Simulation summary

the surface step Al(CH3)2ClF* + RuF4* → Ru(CH3)F4* + Al(CH3)ClF* on the Al/Ru-terminated (110) face of RuAl was studied in harmonic transition-state theory on rev-vdW-DF2 (remark: this method missed its lab check on barriers; only an estimate, as no saddle converged; further bonds break past the saddle), where its log10 of the backward rate constant in s⁻¹ (300 °C, per site at unit coverages) equals 2.3. Within harmonic transition-state theory on RPBE//rev-vdW-DF2, the dissociation of adsorbed AlH(CH3)2 into adsorbed AlH(CH3) and CH3 on the Al/Sc-terminated Al3Sc(111) surface already bearing 8.6 CH3 per nm² (1.16 nm² cell) (remark: the layer rearranges into a higher form than its reference, and a lower one may exist) is found to have a log10 of the backward rate constant in s⁻¹ (300 °C, per site at unit coverages) of 7.5. Within harmonic transition-state theory on RPBE//rev-vdW-DF2, the surface step CpIr(cod)* + O* → CpIr(cyclo[CCH2CH2CHCHCH2CH2CH])* + OH* on the Ir(111) surface (cod: 1,5-cyclooctadiene) (remark: an adsorbate's ring lies on the surface, and has nearly left its metal; a lower path, on which other bonds change too, may exist) is found to have a log10 of the backward rate constant in s⁻¹ (300 °C, per site at unit coverages) of -4.2. Within harmonic transition-state theory on r2SCAN+rVV10//rev-vdW-DF2, the reaction SiH2I2* → SiH2I* + I* on Co/Si-terminated CoSi(100) precovered with 5.1 I per nm² (1.17 nm² cell) (remark: the same calculation in rev-vdW-DF2 missed its lab check on clean surfaces' barriers; the layer rearranges into a higher form than its reference, and a lower one may exist; the search may have missed a lower arrangement of the layer; only an estimate, as no saddle converged; the slab's lower magnetic state isn't used) is found to have a log10 of the backward rate constant in s⁻¹ (300 °C, per site at unit coverages) of 8.0.